DFT results

## Bi3S3O2 (I4/mmm), +3% uniaxial strain along [100], other dimensions held
HSE06+D3(BJ) results
calculated VBM–CBM gap: 0.59 eV

## MgCuPd2 (P4/mmm)
r²SCAN results
mean Fermi velocity ⟨v_F⟩: 7.933 10⁵ m/s

## WNb (Fd-3m, No. 227), -2% axial strain in the [001] direction
HSE results
calculated VBM–CBM gap: 0.00 eV

## Pt3Rh (P4/mmm, No. 123)
HSEsol results
remark: doubtful: it includes the strain energy of another functional's geometry
relative energy E_rel (reference: Pm-3m structure): -26.76 meV atom⁻¹

## AgZnCsSe2 (Cmme, No. 67)
GGA-PBEsol results
transverse acoustic velocity v_T in polycrystalline form: 1.289 km s⁻¹
elastic Debye temperature θ_D: 141.1 K

## Pd2W (Immm, No. 71)
r²SCAN+D3(BJ) results
calculated VBM–CBM gap: 0.00 eV

## Sn2InPtBa (Imm2, No. 44), +1.6% (001) biaxial strain, out-of-plane dimension fixed
HSE results
DOS within ~0.2 eV of E_F: 0.355 states/eV per atom
energy relative to the unstrained structure: 5.489 meV atom⁻¹
average in-plane stress (σ_xx + σ_yy)/2 (tensile > 0): 2.001 GPa

## ordered AlP0.5Sb0.5 (R3m, No. 160), fixed Ga2PSb cell
HSE results
calculated VBM–CBM gap: 1.00 eV